First-principles data

amorphous InGaZnO4 of low density (5.24 g/cm³), Zn atom (bonded to 4 O at 1.95 to 2.07 Å), defect-free, quenched sample 1 | r²SCAN (remark: such values missed their lab check; a learned potential made the glass; the sign means little, as η is near 1) | nuclear quadrupole coupling constant C_Q of ⁶⁷Zn 16.1 MHz | quadrupolar asymmetry parameter η$_Q$ 0.99